With optB88-vdW//rev-vdW-DF2, we obtain for the reaction Mo(N(CH3)2)4(g) + 2 CH3OH(g) → Mo(s) + 4 HN(CH3)2(g) + 2 HCHO(g) (remark: this method missed its lab check, putting depositions too far uphill) a ΔE_elec of reaction of 0.91 eV, a reaction free energy at 200 °C with each gas at 1 bar of -1.42 eV, a reaction free energy at 300 °C with each gas at 1 bar of -1.87 eV and a reaction free energy at 400 °C with each gas at 1 bar of -2.31 eV.
With r²SCAN+rVV10//rev-vdW-DF2, we obtain for the reaction 2 Ni(PF3)4(g) + 3 AlI3(g) + 9/2 H2(g) → Ni2Al3(s) + 8 PF3(g) + 9 HI(g) (remark: this method missed its lab check, putting depositions too far uphill) a ΔE_elec of reaction of 10.66 eV, a reaction free energy at 200 °C with each gas at 1 bar of 4.41 eV, a reaction free energy at 300 °C with each gas at 1 bar of 3.26 eV and a reaction free energy at 400 °C with each gas at 1 bar of 2.12 eV.
Calculations on the reaction 1/3 Ru3(CO)12(g) + Al(CH3)3(g) → RuAl(s) + 3/2 C2H6(g) + 4 CO(g) with RPBE//rev-vdW-DF2 (remark: this method missed its lab check, putting depositions too far uphill) yield a ΔE_elec of reaction of 0.61 eV, a reaction free energy at 200 °C with each gas at 1 bar of -2.01 eV, a reaction free energy at 300 °C with each gas at 1 bar of -2.52 eV and a reaction free energy at 400 °C with each gas at 1 bar of -3.03 eV.
With optB88-vdW//rev-vdW-DF2, we obtain for the reaction Pt(CH3)3Cp(g) + 23 O3(g) → Pt(s) + 8 CO2(g) + 23 O2(g) + 7 H2O(g) (remark: this method missed its lab check, putting depositions too far uphill) a ΔE_elec of reaction of -80.55 eV, a reaction free energy at 200 °C with each gas at 1 bar of -89.52 eV, a reaction free energy at 300 °C with each gas at 1 bar of -91.49 eV and a reaction free energy at 400 °C with each gas at 1 bar of -93.41 eV.
Calculations on the reaction Rh(MeCp)(chd)(g) + 63/2 H2O2(g) → Rh(s) + 12 CO2(g) + 39 H2O(g) (chd: 1,3-cyclohexadiene) with optB88-vdW//rev-vdW-DF2 (remark: this method missed its lab check, putting depositions too far uphill) yield a ΔE_elec of reaction of -97.59 eV, a reaction free energy at 200 °C with each gas at 1 bar of -110.19 eV, a reaction free energy at 300 °C with each gas at 1 bar of -112.69 eV and a reaction free energy at 400 °C with each gas at 1 bar of -115.11 eV.
With r²SCAN+rVV10//rev-vdW-DF2, we obtain for the reaction Ni(iPr-dad)2(g) + 10 CH3CH(CH3)OH(g) → Ni(s) + 10 CH3C(CH3)O(g) + 4 HCN(g) + 12 CH4(g) (iPr-dad: 1,4-diisopropyl-1,4-diazabutadiene) (remark: this method missed its lab check, putting depositions too far uphill) a ΔE_elec of reaction of 5.03 eV, a reaction free energy at 200 °C with each gas at 1 bar of -8.47 eV, a reaction free energy at 300 °C with each gas at 1 bar of -10.90 eV and a reaction free energy at 400 °C with each gas at 1 bar of -13.33 eV.
With RPBE//rev-vdW-DF2, we obtain for formation of solid ZrSi2 from gaseous Zr(N(CH3)2)4 and 2 SiH3CH3 with 4 CH3NCH2, 4 H2 and 2 CH4 as gaseous by-products (remark: this method missed its lab check, putting depositions too far uphill) a ΔE_elec of reaction of 3.11 eV, a reaction free energy at 200 °C with each gas at 1 bar of -1.69 eV, a reaction free energy at 300 °C with each gas at 1 bar of -2.56 eV and a reaction free energy at 400 °C with each gas at 1 bar of -3.43 eV.
Calculations on the reaction 1/2 [CoCl2]2(g) + 2 SiH(CH3)3(g) → Co(s) + 2 SiCl(CH3)3(g) + H2(g) with RPBE//rev-vdW-DF2 (remark: this method missed its lab check, putting depositions too far uphill) yield a ΔE_elec of reaction of -2.19 eV, a reaction free energy at 200 °C with each gas at 1 bar of -2.24 eV, a reaction free energy at 300 °C with each gas at 1 bar of -2.25 eV and a reaction free energy at 400 °C with each gas at 1 bar of -2.25 eV.
With rev-vdW-DF2, we obtain for the reaction Ni(CH2CHCH2)Cp(g) + 2 SiH4(g) → NiSi2(s) + CpH(g) + 3/2 C2H2(g) + 9/2 H2(g) (remark: this method missed its lab check, putting depositions too far uphill) a ΔE_elec of reaction of 1.51 eV, a reaction free energy at 200 °C with each gas at 1 bar of -1.20 eV, a reaction free energy at 300 °C with each gas at 1 bar of -1.69 eV and a reaction free energy at 400 °C with each gas at 1 bar of -2.20 eV.
With RPBE//rev-vdW-DF2, we obtain for the reaction Ti(C6H6)2(g) + SiH4(g) → TiSi(s) + 2 C6H6(g) + 2 H2(g) (remark: this method missed its lab check, putting depositions too far uphill) a ΔE_elec of reaction of -1.94 eV, a reaction free energy at 200 °C with each gas at 1 bar of -3.07 eV, a reaction free energy at 300 °C with each gas at 1 bar of -3.30 eV and a reaction free energy at 400 °C with each gas at 1 bar of -3.53 eV.
Calculations on the reaction Ru(CH2CHCHCH2)(CO)3(g) + 3/8 (CH3)3CNH2(g) → Ru(s) + 11/8 CH2CHCHCH2(g) + 3/8 CH3CCH(g) + 3/2 CO2(g) + 3/8 HCN(g) with RPBE//rev-vdW-DF2 (remark: this method missed its lab check, putting depositions too far uphill) yield a ΔE_elec of reaction of 1.03 eV, a reaction free energy at 200 °C with each gas at 1 bar of -0.63 eV, a reaction free energy at 300 °C with each gas at 1 bar of -0.95 eV and a reaction free energy at 400 °C with each gas at 1 bar of -1.27 eV.
With r²SCAN+rVV10//rev-vdW-DF2, we obtain for the reaction Ni(EtCp)2(g) + 4 AlH3(N(CH3)3)(g) → NiAl3(s) + Al(EtCp)(g) + EtCpH(g) + 4 N(CH3)3(g) + 11/2 H2(g) (EtCpH: 1-ethylcyclopentadiene) (remark: this method missed its lab check, putting depositions too far uphill) a ΔE_elec of reaction of -1.05 eV, a reaction free energy at 200 °C with each gas at 1 bar of -5.05 eV, a reaction free energy at 300 °C with each gas at 1 bar of -5.83 eV and a reaction free energy at 400 °C with each gas at 1 bar of -6.63 eV.
With r²SCAN+rVV10//rev-vdW-DF2, we obtain for the reaction Ir(C2H4)2(acac)(g) + 14 HCOOH(g) → Ir(s) + 23 CO(g) + 29/2 H2(g) + 7 H2O(g) (acac: acetylacetonate) (remark: this method missed its lab check, putting depositions too far uphill) a ΔE_elec of reaction of 27.45 eV, a reaction free energy at 200 °C with each gas at 1 bar of 3.41 eV, a reaction free energy at 300 °C with each gas at 1 bar of -0.71 eV and a reaction free energy at 400 °C with each gas at 1 bar of -4.85 eV.
With r²SCAN+rVV10//rev-vdW-DF2, we obtain for the reaction Ti(CH3)Cl3(g) + Si2Cl6(g) + 5 H2(g) → TiSi2(s) + CH4(g) + 9 HCl(g) (remark: this method missed its lab check, putting depositions too far uphill) a ΔE_elec of reaction of 6.04 eV, a reaction free energy at 200 °C with each gas at 1 bar of 4.14 eV, a reaction free energy at 300 °C with each gas at 1 bar of 3.73 eV and a reaction free energy at 400 °C with each gas at 1 bar of 3.33 eV.
Calculations on the reaction Cu(hfac)(vtms)(g) + 11/2 H2O2(g) → Cu(s) + vtms(g) + 5 CO2(g) + 3 H2O(g) + 6 HF(g) (hfac: hexafluoroacetylacetonate, vtms: vinyltrimethylsilane, SiC5H12) with rev-vdW-DF2 (remark: this method missed its lab check, putting depositions too far uphill) yield a ΔE_elec of reaction of -18.79 eV, a reaction free energy at 200 °C with each gas at 1 bar of -24.97 eV, a reaction free energy at 300 °C with each gas at 1 bar of -26.18 eV and a reaction free energy at 400 °C with each gas at 1 bar of -27.37 eV.
With RPBE//rev-vdW-DF2, we obtain for the reaction 3 MoO2Br2(g) + 12 SiH3Cl(g) → MoSi2(s) + 2 MoOBr3(g) + 6 SiCl2(g) + 4 SiO(g) + 18 H2(g) (remark: this method missed its lab check, putting depositions too far uphill) a ΔE_elec of reaction of 12.52 eV, a reaction free energy at 200 °C with each gas at 1 bar of 2.54 eV, a reaction free energy at 300 °C with each gas at 1 bar of 0.67 eV and a reaction free energy at 400 °C with each gas at 1 bar of -1.21 eV.